formula & space group & system & functional & result \\
\hline
A15 V3Au & Pm-3n & (221) surface & r²SCAN & specific surface energy 2.43 J/m^2 \\
Cu$_{2}$Al$_{2}$Te$_{3}$Se & C2, monoclinic & - & AMSET without the carriers' screening of phonons (r2SCAN's bands fitted to HSE06's, with spin-orbit coupling) & hole mobility at 600 K (AMSET) 49 cm²/(V s); AMSET-calculated p-type power factor maximized over carrier concentration at 600 K 19.6 μW/(cm K²); AMSET thermopower at 600 K for 10¹⁹ cm⁻³ hole doping 383 μV/K; maximum p-type thermoelectric figure of merit at 600 K (assumed κ$_{L}$) 0.71; hole mobility μ$_{h}$ at 600 K along the second-highest-mobility axis (AMSET) 42 cm²/(V s); polar optical phonon scattering rate of holes in the pure crystal at 600 K 51.2 per ps \\
Bi$_{2}$OSe$_{2}$ & P4/nmm, tetragonal & - & derived from AMSET without the carriers' screening of phonons (r2SCAN's bands fitted to HSE06's, with spin-orbit coupling), and from the phonons' Boltzmann equation (r2SCAN+rVV10) & n-type zT_max at 600 K with κ$_{lat}$ extrapolated from 300 K 0.77 \\
Ba2AlV2F11 & P32 & - & r2SCAN+U & magnetic moment per atom 0.00 Bohr magnetons per atom \\
(10$\bar{1}$7) Tb$_{2}$CTe surface & R$\bar{3}$m, rhombohedral & - & r²SCAN & WF 4.22 eV \\
NaInP2Se6 & Fdd2 & - & HSE & calculated minimum direct energy gap 2.60 eV \\
Y6In2O & Fm-3m & wavelength: 555, thickness: 200 & GGA-PBEsol & CIELAB b* 8; chroma √(a*² + b*²) 8; flat-surface solar absorptance 43 %; daylight transmittance at a film thickness of 200 nm 0.00 %; width of the hyperbolic energy window 0.00 eV; reflectance contrast between polarisations at 555 nm 0 points \\
Lu$_{3}$AlO$_{6}$ & Cmc2$_{1}$, orthorhombic & - & r²SCAN & high-frequency dielectric constant ε$_{∞}$ 3.78 \\
Y$_{2}$Ni$_{2}$Al & Immm, orthorhombic & - & r2SCAN, at 300 K with vibrations & r2SCAN volume at 300 K including vibrational effects 18.92 Å^3/atom \\
SrRuO$_{4}$ & I4$_{1}$/a, tetragonal & - & r²SCAN & mean free path above which phonons carry half of the heat at 300 K (Boltzmann transport, r²SCAN) 6.0 nm; four-phonon scattering fraction for heat-carrying modes at 300 K from the Boltzmann transport equation with r2SCAN 10.4 %; fraction of bulk lattice thermal conductivity retained at a grain size of 50 nm at 300 K (r2SCAN) 83 % \\
Fe$_{2}$Pt$_{5}$ & C2/c, monoclinic & - & r²SCAN & shear modulus 68 GPa; modulus of elasticity 185 GPa \\
potassium pentazolate & Pnma, orthorhombic & - & r²SCAN & mean atomic volume 15.3 Å^3/atom \\